Calculated properties

Cs2CeIBr5 (Cm) | PBEsol | mixing energy relative to Cs$_2$CeBr$_6$ and Cs$_2$CeI$_6$ in the P$\bar{3}$m1 structure: 3.577 meV per atom
Cs2CeI3Br3 (P1) | SOGGA | mixing energy relative to Cs$_2$CeBr$_6$ and Cs$_2$CeI$_6$ in the P$\bar{3}$m1 structure: 5.295 meV per atom